Simulation summary

* tetragonal GeO2, (V_Ge + Zr_Ge) complex, minimum-energy geometry along the jump path: r2SCAN (remark: a rival form or path lies close; not checked against measurements) relaxation volume (charge -4, Fermi level at the valence band top) 21.9 Å³, relaxation volume (charge -4, Fermi level at the conduction band bottom) -11.0 Å³
* In-Zn-O in the amorphous phase (In:Zn at. ratio 1:2), Zn atom (bonded to 4 O at 1.96 to 2.04 Å) (the lower in coupling of 2 such), defect-free, melt-quenched sample 4: r²SCAN with semicore states (remark: such values missed their lab check; a learned potential made the glass) quadrupole coupling C_Q of ⁶⁷Zn 15.1 MHz
* Al1 N1, (Zr_Al + Zn_Al) complex, charge +1, spin 1/2, about Cs symmetry, nucleus: Al with 4 N at 1.87 to 1.90 Å, 1.9 Å from the atom with the most spin, mean of 2 alike: PBEsol on HSE06 geometries (remark: the isotropic part lacks core polarization) isotropic ²⁷Al hyperfine coupling a -15.4 MHz, axial ²⁷Al hyperfine coupling b (A∥ = a + 2b) 0.54 MHz
* m-HfO2, (Y_Hf + Nb_Hf) complex, charge 0, atom: O with 1 Nb at 1.89 Å, 1 Hf at 2.17 Å and 1 Y at 2.24 Å, 1.9 Å from the defect: PBEsol ΔSCF on r²SCAN geometries (remark: such values missed their lab check) core-level O 1s binding-energy shift (relative to the same site in the perfect crystal) 0.15 eV, core-level O 1s binding-energy shift (relative to the mean over O's sites in the perfect crystal) -0.09 eV